HSE06 gives Tl2Ti2O7 in C2/m a mean distance from the Tl site to its 6 nearest neighbours of 2.252 Å.
r2SCAN predicts that Bi₃Tl₃Te₅Se in Cm has a mean distance from the Tl site to its 6 nearest neighbours of 3.469 Å.
r2SCAN gives Tl₅HF₄ in C2/m a mean distance from the Tl site to its 6 nearest neighbours of 2.763 Å.
PBEsol gives Tl₄HClBr₂ in P2/m a mean distance from the Tl site to its 6 nearest neighbours of 3.126 Å.